DFT results

Calculations on the reaction HfCl4 → HfCl3* + Cl* at a full inhibitor layer of imidazole (bound by imidazole → C3H3N2* + ½ H2; 6.1 per nm²), less one molecule per cell, on clean (111) surface of copper (1.48 nm² supercell) with rev-vdW-DF2//r2SCAN+rVV10 (remark: not checked against measurements) yield a ΔE$_{TS}$ (vs. separated reactants) of 0.74 eV, an E$_{TS}$ − E$_{IS}$, with the adsorbed state as initial state (IS) of 1.45 eV, a change in transition-state energy on inhibition, inhibited minus uninhibited, most favourable site on each surface of 1.38 eV and an energy of the adsorbed products relative to the separated reactants of 0.65 eV. Calculations on the reaction Ru(dmbd)(CO)3 → RuC9H10O3* (in which its C bonds to the surface's N; Ru(dmbd)(CO)3 = tricarbonyl(2,3-dimethylbutadiene)ruthenium) on clean distorted cubic-phase TaN(100) (1.54 nm² supercell) with rev-vdW-DF2//r2SCAN+rVV10 (remark: r2SCAN+rVV10 missed its lab check on barriers; a structure isn't fully relaxed; its electronic state is in doubt; the ideal slab's distortion is peculiar to this cell) yield a ΔE$_{TS}$ (vs. separated reactants) of -1.40 eV. Calculations on the reaction [C8H18O3P]* + Ru(tmm)(CO)3 → [C8H18O3P]Ru(tmm)(CO)2* + CO (Ru(tmm)(CO)3 = tricarbonyl(trimethylenemethane)ruthenium) at a full inhibitor layer of octylphosphonic acid (bound by OctPO3H2 + OH* → PC8H18O3* + H2O; 4.1 per nm²), less one molecule per cell, on amorphous SiO$_2$ with 4.1×10¹⁴ OH/cm² (1.45 nm² supercell) with HSE06-D3(BJ)//r2SCAN+rVV10 (remark: not checked against measurements; an unconfirmed saddle; one patch of a glass that a learned potential made; the reference layer relaxed to a lower form; the slab has a lower form) yield a ΔE$_{TS}$ (vs. separated reactants) of 1.74 eV and an E$_{TS}$ − E$_{IS}$, with the adsorbed state as initial state (IS) of 2.28 eV. Calculations on the reaction [C7H7N]H* + Hf(NMe2)4 → [C7H7N]Hf(NMe2)3* + HNMe2 (Hf(NMe2)4 = tetrakis(dimethylamido)hafnium) at a full inhibitor layer of p-toluidine (bound by toluidine + OH* → C7H8N* + H2O; 4.2 per nm²) on amorphous HfO2 with 6.7 OH per nm² (1.19 nm² cell) with ωB97M-V//r2SCAN+rVV10 (remark: not checked against measurements; from a constrained structure, not a true saddle; one patch of a glass that a learned potential made) yield a ΔE$_{TS}$ (vs. separated reactants) of 3.58 eV and an E$_{TS}$ − E$_{IS}$, with the adsorbed state as initial state (IS) of 4.35 eV. With optB88-vdW//r2SCAN+rVV10, we obtain for the reaction Ru(cymene)(chd) → Ru(chd)* + cymene* (Ru(cymene)(chd) = (1,3-cyclohexadiene)(p-cymene)ruthenium) at a full inhibitor layer of bis(dimethylamino)dimethylsilane (bound by SiMe2(NMe2)2 → SiC4H12N* + C2H6N*; 1.1 per nm²), less one molecule per cell, on pristine TiN(100) (1.78 nm² supercell) (remark: not checked against measurements; from a constrained structure, not a true saddle) a ΔE$_{TS}$ (vs. separated reactants) of 0.83 eV and an E$_{TS}$ − E$_{IS}$, with the adsorbed state as initial state (IS) of 2.32 eV. With r2SCAN+rVV10, we obtain for the reaction O-H* + MoCl5 → O-MoCl4* + HCl at a full inhibitor layer of trimethoxy(propyl)silane (bound by Si(nPr)(OMe)3 + H* → SiC5H13O2* + CH4O; 2.0 per nm²), less one molecule per cell, on amorphous WO$_3$ with 4.1 OH/nm² (model of the native oxide on W) (1.46 nm² supercell) (remark: not checked against measurements; from a constrained structure, not a true saddle; one patch of a glass that a learned potential made) a ΔE$_{TS}$ (vs. separated reactants) of 0.05 eV, an E$_{TS}$ − E$_{IS}$, with the adsorbed state as initial state (IS) of 0.99 eV and a change in transition-state energy on inhibition, inhibited minus uninhibited, most favourable site on each surface of 0.25 eV. Calculations on the reaction [C6H6N]* + MoO2Cl2 → Cl* + [C6H6N]MoO2Cl* at a full inhibitor layer of aniline (bound by aniline → C6H6N* + ½ H2; 4.0 per nm²) on Ru(0001), with a quarter layer of O in hcp hollows (2×2) (1.76 nm² cell) with rev-vdW-DF2//r2SCAN+rVV10 (remark: not checked against measurements; from a constrained structure, not a true saddle) yield a ΔE$_{TS}$ (vs. separated reactants) of 0.88 eV and an E$_{TS}$ − E$_{IS}$, with the adsorbed state as initial state (IS) of 1.45 eV. With optB88-vdW//r2SCAN+rVV10, we obtain for the reaction HfCl4 → HfCl3* + Cl* at a full inhibitor layer of (dimethylamino)trimethylsilane (bound by SiMe3(NMe2) + H* → SiC3H9* + C2H7N; 2.8 per nm²) on wz-CoO(0001) with 5.7 bridging OH nm⁻², as a model of the native oxide on cobalt (1.40 nm² supercell) (remark: not checked against measurements; this method nearly closes the oxide's gap) a ΔE$_{TS}$ (vs. separated reactants) of 1.17 eV, an E$_{TS}$ − E$_{IS}$, with the adsorbed state as initial state (IS) of 1.61 eV and a change in transition-state energy on inhibition, inhibited minus uninhibited, most favourable site on each surface of 3.72 eV. Calculations on the reaction [C6H6N]* + Hf(NMe2)4 → NMe2* + [C6H6N]Hf(NMe2)3 (Hf(NMe2)4 = tetrakis(dimethylamido)hafnium) at a full inhibitor layer of aniline (bound by aniline → C6H6N* + ½ H2; 3.5 per nm²), less one molecule per cell, on (2×1)-O/W(110) with 1/2 ML of O at 3-fold sites (1.70 nm² supercell) with optB88-vdW//r2SCAN+rVV10 (remark: not checked against measurements; from a constrained structure, not a true saddle) yield a ΔE$_{TS}$ (vs. separated reactants) of 0.81 eV and an E$_{TS}$ − E$_{IS}$, with the adsorbed state as initial state (IS) of 2.13 eV. With optB88-vdW//r2SCAN+rVV10, we obtain for the reaction [C6H5N]H* + InCp → [C6H5N]In* + CpH (InCp = (cyclopentadienyl)indium) at a full inhibitor layer of aniline (bound by aniline → C6H6N* + ½ H2; 2.6 per nm²) on clean (110) surface of molybdenum (1.54 nm² supercell) (remark: not checked against measurements; an unconfirmed saddle) a ΔE$_{TS}$ (vs. separated reactants) of 1.08 eV and an E$_{TS}$ − E$_{IS}$, with the adsorbed state as initial state (IS) of 1.71 eV. Calculations on the reaction Ru(PhEt)* + H2 → Ru(PhEt)(H2) (which leaves the surface, with the co-reactant's H-H bond parted) on amorphous Si3N4 with 4.3 NH2 and 4.3 NH per nm², carrying the product of Ru(PhEt)(Et-chd) → Ru(PhEt)* + Et-chd (1.16 nm² supercell) with optB88-vdW//r2SCAN+rVV10 (remark: not checked against measurements; a higher saddle may lie on the way; a lower path may exist; a spin crossing wasn't calculated; its edge-sharing tetrahedra may be unusually reactive; its electronic state is in doubt; one patch of a glass that a learned potential made; the precursor's own reaction is doubtful; the reference surface relaxed to a lower form; the slab has a lower form; the surface rearranged as it relaxed) yield a ΔE$_{TS}$ (vs. separated reactants) of 0.37 eV. With optB88-vdW//r2SCAN+rVV10, we obtain for the reaction O-H* + MoCl5 → O-MoCl4* + HCl at a full inhibitor layer of aniline (bound by aniline + OH* → C6H6N* + H2O; 3.3 per nm²), less one molecule per cell, on (0001) facet of hexagonal La$_2$O$_3$ bearing 10.0 hydroxyl (OH) groups per square nanometer (1.20 nm² supercell) (remark: not checked against measurements; from a constrained structure, not a true saddle; the slab has a lower form; the surface has many forms, and lower ones may exist; the true top may be higher) a ΔE$_{TS}$ (vs. separated reactants) of -1.85 eV and a change in transition-state energy on inhibition, inhibited minus uninhibited, most favourable site on each surface of 1.63 eV. Calculations on the reaction [C6H6N]* + HfCl4 → Cl* + [C6H6N]HfCl3 at a full inhibitor layer of aniline (bound by aniline → C6H6N* + H*; 2.7 per nm²) on clean amorphous Al$_2$O$_3$ (1.11 nm² supercell) with ωB97M-V//r2SCAN+rVV10 (remark: not checked against measurements; from a constrained structure, not a true saddle; one patch of a glass that a learned potential made; the products lie above the transition state) yield a ΔE$_{TS}$ (vs. separated reactants) of -0.76 eV. With optB88-vdW//r2SCAN+rVV10, we obtain for the reaction Ru(PhEt)(Et-chd) → C16H21Ru* + H* (by C-H scission, with further changes of bonds; Ru(PhEt)(Et-chd) = (1-ethyl-1,4-cyclohexadiene)(ethylbenzene)ruthenium) on bare C54-TiSi2(001) (1.57 nm² cell) (remark: r2SCAN+rVV10 missed its lab check on barriers; a lower path may exist; crowded by its periodic images; other bonds change too; the slab has a lower form) a ΔE$_{TS}$ (vs. separated reactants) of -2.60 eV. With r2SCAN+rVV10, we obtain for the reaction N-H* + RuO4 → N-RuO3(OH)* on 2×1 reconstruction of Si(100) with one NH$_2$ and one H coadsorbed on each dimer and NH$_2$ at the same end of every dimer in a row (1.18 nm² supercell) (remark: this method missed its lab check on barriers) a ΔE$_{TS}$ (vs. separated reactants) of 0.30 eV. Calculations on the reaction Ru(dmbd)(CO)2* + H2 → RuH(dmbd)(CO)2* + H* (with that H on an atom that held the fragment) on amorphous MoO3 with 4.1 OH per nm² (a model of molybdenum's native oxide), carrying the product of Ru(dmbd)(CO)3 → Ru(dmbd)(CO)2* + CO (1.46 nm² supercell) with r2SCAN+rVV10 (remark: not checked against measurements; a structure isn't fully relaxed; from a constrained structure, not a true saddle; its electronic state is in doubt; one patch of a glass that a learned potential made; the precursor's own reaction is doubtful; the reference surface relaxed to a lower form) yield a ΔE$_{TS}$ (vs. separated reactants) of 0.55 eV.